Computed values

r2SCAN+U run on La2MnFeO6 (space group P-1) finished: electron effective mass = 1.40 m₀
r2SCAN run on Y2RhAu (space group P4/mmm) finished: computed SOC-corrected band gap = 0.00 eV
HSE06 run on Tl2AuSn3S8 (space group R3m) finished: largest sphere-integrated Au moment magnitude = 0.22 μB, largest sphere-integrated S moment magnitude = 0.15 μB
r2SCAN run on Ni9Ga2Ge (space group P4/mmm) finished: ħω_p = 2.72 eV, root-mean-square Fermi velocity = 2.41 ×10⁵ m/s, ρλ = 18.8 ×10⁻¹⁶ Ω m², lowest free-carrier plasma energy = 2.47 eV, highest plasma frequency ωp in any direction = 2.84 eV, ρλ product along the best axis = 17.4 ×10⁻¹⁶ Ω m²
r2SCAN run on La3PdAu3 (space group Imm2) finished: (ρλ)_max (worst transport axis) = 22.1 ×10⁻¹⁶ Ω m²
r2SCAN+rVV10 run on AuIn2Se (space group Cmc21) finished: (ρλ)_max (worst transport axis) = 207 ×10⁻¹⁶ Ω m²
r2SCAN run on InNb(PO4)2(SO4) (space group Cc) finished: Nb NQCC (absolute value) = 61.9 MHz, highest zero-field quadrupole resonance frequency of the Nb nuclei = 10.1 MHz, S-site Vzz = -2.79 ×10²¹ V/m², (Vxx − Vyy)/Vzz at the S site = 0.48, S NQCC (absolute value) = 4.68 MHz, highest zero-field quadrupole resonance frequency of the S nuclei = 2.43 MHz
r2SCAN run on hexagonal Fe3Sn finished: abs(m_spin) on Fe (SOC) = 2.78 μB, net spin moment μS from a spin-orbit calculation = 8.02 μB per formula unit
r2SCAN run on TaAu3Zn2 (space group P4/mmm) finished: Zn NQCC (absolute value) = 1.68 MHz, highest zero-field quadrupole resonance frequency of the Zn nuclei = 0.505 MHz
r2SCAN run on Zr10MnSb5 (space group I422) finished: maximum integrated spin magnetization within an atomic sphere = 3.62 μB
r2SCAN run on Ca2MgAg3Al4 (space group P-4m2) finished: (ρλ)_max (worst transport axis) = 14.5 ×10⁻¹⁶ Ω m²
HSE06 run on NaV2SbO8 (space group C2/m) finished: computed electronic band gap = 4.24 eV
r2SCAN run on BaLaCuRuO6 (space group P1) finished: elastic modulus c24 = 13.4 GPa, elastic modulus c25 = 1.0 GPa, elastic modulus c26 = -7.3 GPa, elastic modulus c34 = 4.9 GPa, elastic modulus c35 = -3.8 GPa, elastic modulus c36 = -0.5 GPa
r2SCAN + SOC run on KMg4Mn6O15 (space group Im-3m) finished: Mn orbital moment for magnetization along the a axis = -0.013 μB
r2SCAN run on Ca2AsN3 (space group Cmce) finished: mean atoms-in-molecules (AIM) charge on Ca = 1.51 e, mean atoms-in-molecules (AIM) charge on As = 2.16 e, mean atoms-in-molecules (AIM) charge on N = -1.73 e
r2SCAN+rVV10 run on BaCaN (space group R3m) finished: ΔHf = -0.73 eV atom⁻¹